Q: What does PET-OMat-S (machine-learned potential) give for SiGe5C2 [P3m1] (remark: doubtful: it includes the strain energy of another functional's geometry)?
A: The formation energy is 0.4 eV/atom.

Q: What does r2SCAN+D3(BJ) give for AgInO2 [P4/mmm]?
A: The formation energy is -0.7 eV/atom.

Task: estimate the MACE-MPA-0 (machine-learned potential) result for In3Ga2AlSb6 [P3m1] (ordered, space group P3m1, 25% unlike pairs).
Answer: formation energy -0.1 eV/atom

Q: What does DFT-r2SCAN give for HgZn2Te3 [P63mc]?
A: The formation energy is -0.4 eV/atom.

Task: estimate the DFT-PBE result for Cd2MgBr6 [P-3m1].
Answer: formation energy -0.9 eV/atom

Q: What does DFT (LDA) give for Rh4Ti3Al [Im-3m] (remark: doubtful: it includes the strain energy of another functional's geometry)?
A: The formation energy is -0.8 eV/atom.

Q: What does DFT-PBE give for MgSnSe2 [P4/mmm]?
A: The formation energy is -0.8 eV/atom.

Q: What does PW91 give for cubic CsPbCl3 [Pm-3m]?
A: The formation energy is -1.7 eV/atom.

Q: What does DFT-PBE give for Li2SrTa2O7 [I4/mmm]?
A: The formation energy is -2.8 eV/atom.

Q: What does DFT-PBEsol give for Na2H2SbI [Pm]?
A: The formation energy is -0.5 eV/atom.

Task: estimate the r2SCAN+rVV10 result for NbSnReWS8 [Pmm2] (remark: doubtful: it includes the strain energy of another functional's geometry).
Answer: formation energy -0.6 eV/atom

Task: estimate the DFT (LDA) result for Cd5Se2Te3 [R-3m].
Answer: formation energy -0.3 eV/atom